## As2CoO7Zn (P2_1/c)
r2SCAN+U results
mean electron effective mass: 0.37 m_e

## C7H19CoN12 (P-1)
r2SCAN+rVV10 results
mean electron effective mass: 28.00 m_e

## CsNpPo2 (P6_3/mmc)
r2SCAN+rVV10 results
mean electron effective mass: 0.61 m_e

## Cd4MgSe5 (I-4)
r2SCAN+rVV10 results
mean electron effective mass: 0.14 m_e